Simulation summary

Calculations on B_i in 4H-SiC in P6_3mc (4H polytype, +1 charge state, defect concentration 1×10²⁰ cm⁻³, free-carrier scattering neglected, directionally averaged) with PBEsol (partly with r2SCAN force constants) + T-matrix and Boltzmann transport (remark: the same calculation in r2SCAN missed its lab check on dopants that give free carriers; the defect's scattering is probably a little low; from a small supercell, whose images affect the defect strongly) yield a lattice thermal conductivity at 300 K with defect scattering from force-constant changes only (defect mass neglected) of 274 W/(m K).